Computed values

DFT-PBEsol gives CaB2GeO6 (R-3) an elastic stiffness constant C33 of 157.2 GPa, an elastic stiffness constant C44 of 52.23 GPa, a Poisson's ratio from the Hill-averaged bulk and shear moduli of 0.279, a polycrystalline longitudinal sound velocity of 7.797 km/s, an isotropic aggregate V_S of 4.314 km/s and a Debye temperature Θ_D from the average sound velocity of 663.8 K.
vdW-DF2 gives CsInS2 (R-3m) an elastic stiffness constant C33 of 75.53 GPa, an elastic stiffness constant C44 of 20.07 GPa, a Poisson's ratio from the Hill-averaged bulk and shear moduli of 0.315, a polycrystalline longitudinal sound velocity of 3.677 km/s, an isotropic aggregate V_S of 1.911 km/s and a Debye temperature Θ_D from the average sound velocity of 204.2 K.